Computed values

hexagonal Ga$_{4}$Pd$_{6}$Y (space group P$\bar{6}$m2), neutral Va$_{Ga}$ center (9-fold site), vs. pure elements, 33 atoms/cell
functional: AM05
remark: doubtful: it includes the strain energy of another functional's geometry
formation energy: 2.57 eV